DFT results

crystal	system	method	remark	result
otherwise H-covered Si(110)	reaction SiH3CH3(g) → SiH2CH3* + H* (dissociative adsorption) at two bonded surface atoms (bare Si and bare Si), 1.25 nm² cell	transition-state theory on RPBE//r²SCAN+rVV10	r2SCAN+rVV10 missed its lab check on barriers	log10 of the rate in s⁻¹ per unoccupied site for gas-phase reactant at 1 Torr crossing the barrier at 400 °C -2.7; log10 of the rate in s⁻¹ per unoccupied site for gas-phase reactant at 1 Torr crossing the barrier at 600 °C -1.7; log10 of the rate in s⁻¹ per unoccupied site for gas-phase reactant at 1 Torr crossing the barrier at 800 °C -1.0; log10 of the rate in s⁻¹ per unoccupied site for gas-phase reactant at 1 Torr crossing the barrier at 1000 °C -0.6
(101) surface of α-cristobalite SiO2 with a single-silanol density of 4.9 nm⁻²	etch step (*O)3Si(OH) + HCOOH(g) → (*O)2Si(OCHO)(OH) + *OH (HCOOH breaking the Si-O back bond), computational cell spanning 1.63 nm² in the surface plane	transition-state theory on HSE06-D3(BJ)//r²SCAN+rVV10 with a CCSD(T) cluster correction	r2SCAN+rVV10 missed its lab check on barriers	log10 of the forward rate per vacant site (s⁻¹) from the gas at a reactant partial pressure of 1 Torr and 250 °C -9.2; log10 of the forward rate per vacant site (s⁻¹) from the gas at a reactant partial pressure of 1 Torr and 600 °C -5.3; log10 k (k in s⁻¹, reaction from the adsorbed state, 25 °C) -16.9; log10 k (k in s⁻¹, reaction from the adsorbed state, 250 °C) -4.5; log10 k (k in s⁻¹, reaction from the adsorbed state, 600 °C) 2.1
amorphous InGaZnO4 surface bearing 6.9 OH groups per nm²	reaction O-AlEt2* + H2O → O-AlEt(OH)* + C2H6 (co-reactant's ligand exchange; following O-H* + AlEt3 → O-AlEt2* + C2H6; the grafted Al is bonded to one O and one OH of the surface), cell cross-section 1.16 nm² parallel to the surface	transition-state theory on RPBE//r²SCAN+rVV10	r2SCAN+rVV10 missed its lab check on barriers; one patch of a glass that a learned potential made; the reference surface relaxed to a lower form	log10 of the rate in s⁻¹ per unoccupied site for gas-phase reactant at 1 Torr crossing the barrier at 100 °C -8.1; log10 of the rate in s⁻¹ per unoccupied site for gas-phase reactant at 1 Torr crossing the barrier at 200 °C -6.2; log10 of the rate in s⁻¹ per unoccupied site for gas-phase reactant at 1 Torr crossing the barrier at 300 °C -4.9; log10 of the rate in s⁻¹ per unoccupied site for gas-phase reactant at 1 Torr crossing the barrier at 400 °C -4.0
H-Ge(110) surface with each top Ge atom singly terminated	etch step (*Ge)(*GeH)2GeH + H2O(g) → (*Ge)(*GeH)GeH(OH) + *GeH2 (H2O breaking the Ge-Ge chain bond), computational cell spanning 1.36 nm² in the surface plane	transition-state theory on RPBE//r²SCAN+rVV10	r2SCAN+rVV10 missed its lab check on barriers	log10 of the forward rate per vacant site (s⁻¹) from the gas at a reactant partial pressure of 1 Torr and 25 °C -33.0; log10 of the forward rate per vacant site (s⁻¹) from the gas at a reactant partial pressure of 1 Torr and 250 °C -17.8; log10 of the forward rate per vacant site (s⁻¹) from the gas at a reactant partial pressure of 1 Torr and 600 °C -9.5
β-ZrF4(100) with one added ZrF4 unit	ligand transfer F* + SiHCl(CH3)2 → Cl* + SiHF(CH3)2, which hands Cl to the added Zr atom (originally bonded to 6 F), 1.54 nm² cell	transition-state theory on HSE06-D3(BJ)//r²SCAN+rVV10	r2SCAN+rVV10 missed its lab check on barriers; a lower path may exist	base-10 logarithm of the forward rate per unoccupied site in s⁻¹, from the gas at 1 Torr, 150 °C -1.7; base-10 logarithm of the forward rate per unoccupied site in s⁻¹, from the gas at 1 Torr, 250 °C -1.4; base-10 logarithm of the forward rate per unoccupied site in s⁻¹, from the gas at 1 Torr, 350 °C -1.2; log10 of the surface reaction rate constant in s⁻¹ at 150 °C, from the adsorbed state 3.4; log10 of the surface reaction rate constant in s⁻¹ at 250 °C, from the adsorbed state 5.0; log10 of the surface reaction rate constant in s⁻¹ at 350 °C, from the adsorbed state 6.1
hydroxylated monoclinic HfO2(001), with 7.6 bridging OH per nm²	reaction O-H* + GaMe3 → O-GaMe2* + CH4 (first ligand exchange), calculated in a cell of 1.06 square nanometers	transition-state theory on RPBE//r²SCAN+rVV10	r2SCAN+rVV10 missed its lab check on barriers	log10 of the gas-surface reaction rate per available site (s⁻¹) at a reactant partial pressure of 1 Torr and 200 °C -8.1; log10 of the gas-surface reaction rate per available site (s⁻¹) at a reactant partial pressure of 1 Torr and 300 °C -6.7; log10 of the gas-surface reaction rate per available site (s⁻¹) at a reactant partial pressure of 1 Torr and 400 °C -5.7
a-Al2O3 surface, F surface density 7.2 nm⁻²	ligand transfer F* + HCl → Cl* + HF, which hands Cl to a top Al atom (originally bonded to 2 O and 2 F), simulation cell with a 1.11 nm² cross-section parallel to the surface	transition-state theory on r²SCAN+rVV10	this method missed its lab check on barriers; a lower path may exist; one patch of a glass that a learned potential made; the barrier may be largely the molecule's release from another site; the products lie above the transition state; the surface is metastable, as it has a lower form	base-10 logarithm of the forward rate per unoccupied site in s⁻¹, from the gas at 1 Torr, 150 °C 1.1; base-10 logarithm of the forward rate per unoccupied site in s⁻¹, from the gas at 1 Torr, 250 °C 1.4; base-10 logarithm of the forward rate per unoccupied site in s⁻¹, from the gas at 1 Torr, 350 °C 1.6; log10 of the surface reaction rate constant in s⁻¹ at 150 °C, from the adsorbed state 4.4; log10 of the surface reaction rate constant in s⁻¹ at 250 °C, from the adsorbed state 5.9; log10 of the surface reaction rate constant in s⁻¹ at 350 °C, from the adsorbed state 7.0
clean Si(001)-2×1	reaction AsH3(g) → AsH2* + H* (dissociative adsorption) at neighbouring atoms of two dimers in one row (bare Ge and bare Ge), 2.36 nm² cell	transition-state theory on HSE06-D3(BJ)//r²SCAN+rVV10	r2SCAN+rVV10 missed its lab check on barriers; a state with two lone dangling bonds may have a lower, spin-polarized form	log10 of the rate in s⁻¹ per unoccupied site for gas-phase reactant at 1 Torr crossing the barrier at 1000 °C 4.4; log10 of the surface reaction rate constant in s⁻¹, starting from the adsorbed state, at 400 °C 8.9; log10 of the surface reaction rate constant in s⁻¹, starting from the adsorbed state, at 600 °C 9.7; log10 of the surface reaction rate constant in s⁻¹, starting from the adsorbed state, at 800 °C 10.2; log10 of the surface reaction rate constant in s⁻¹, starting from the adsorbed state, at 1000 °C 10.5
β-Si3N4(0001) with surface group densities of 6.0 nm⁻² for NH2 and 6.0 nm⁻² for NH	etch step (*N)2GeF2 + H2O(g) → (*N)GeF2(OH) + *NH (H2O breaking the Ge-N back bond; once the site has reacted with 1 HF; Ge in place of the reacting Si atom; the site also has a dative bond to *NH2), computational cell spanning 1.50 nm² in the surface plane	transition-state theory on rev-vdW-DF2//r²SCAN+rVV10	r2SCAN+rVV10 missed its lab check on barriers; a higher saddle may lie on the way	log10 of the forward rate per vacant site (s⁻¹) from the gas at a reactant partial pressure of 1 Torr and 25 °C -7.8; log10 of the forward rate per vacant site (s⁻¹) from the gas at a reactant partial pressure of 1 Torr and 250 °C -3.8; log10 of the forward rate per vacant site (s⁻¹) from the gas at a reactant partial pressure of 1 Torr and 600 °C -1.6; log10 k (k in s⁻¹, reaction from the adsorbed state, 25 °C) -5.9; log10 k (k in s⁻¹, reaction from the adsorbed state, 250 °C) 1.9; log10 k (k in s⁻¹, reaction from the adsorbed state, 600 °C) 6.0
pristine SrO-terminated (001) facet of SrTiO3 in its tetragonal phase	etch step CF3I(g) → CF3 (on 1 O and 2 Sr) + I (on 2 Sr) (CF3I breaking its C-I bond), simulation cell with a 1.21 nm² cross-section parallel to the surface	transition-state theory on ωB97M-V//r²SCAN+rVV10	not checked against measurements	base-10 logarithm of the forward rate per unoccupied site in s⁻¹, from the gas at 1 Torr, 250 °C -9.8; base-10 logarithm of the forward rate per unoccupied site in s⁻¹, from the gas at 1 Torr, 600 °C -5.0; log10 of the surface reaction rate constant in s⁻¹ at 25 °C, from the adsorbed state -19.9; log10 of the surface reaction rate constant in s⁻¹ at 250 °C, from the adsorbed state -5.8; log10 of the surface reaction rate constant in s⁻¹ at 600 °C, from the adsorbed state 1.7
hydroxylated anatase TiO2(001), with 4.7 terminal OH per nm²	etch step HF(g) → F (on 1 Ti) + H (on 1 O) (HF splitting its H-F bond, starting over Ti and O), simulation cell with a 1.28 nm² cross-section parallel to the surface	transition-state theory on HSE06-D3(BJ)//r²SCAN+rVV10	not checked against measurements	base-10 logarithm of the forward rate per unoccupied site in s⁻¹, from the gas at 1 Torr, 250 °C 4.6; base-10 logarithm of the forward rate per unoccupied site in s⁻¹, from the gas at 1 Torr, 600 °C 4.0; log10 of the surface reaction rate constant in s⁻¹ at 25 °C, from the adsorbed state 10.4; log10 of the surface reaction rate constant in s⁻¹ at 250 °C, from the adsorbed state 11.1; log10 of the surface reaction rate constant in s⁻¹ at 600 °C, from the adsorbed state 11.5
otherwise H-covered 4H-SiC(000-1)	reaction C2H4(g) → C2H4* (addition to dangling bonds; one C atom bonds to each site) at two neighbouring top atoms (bare C and bare C), cell cross-section 0.98 nm² parallel to the surface	transition-state theory on ωB97M-V//r²SCAN+rVV10	r2SCAN+rVV10 missed its lab check on barriers; a spin crossing wasn't calculated; its electronic state is in doubt	log10 of the rate in s⁻¹ per unoccupied site for gas-phase reactant at 1 Torr crossing the barrier at 1100 °C 2.7; log10 of the rate in s⁻¹ per unoccupied site for gas-phase reactant at 1 Torr crossing the barrier at 1350 °C 2.8; log10 of the rate in s⁻¹ per unoccupied site for gas-phase reactant at 1 Torr crossing the barrier at 1600 °C 2.8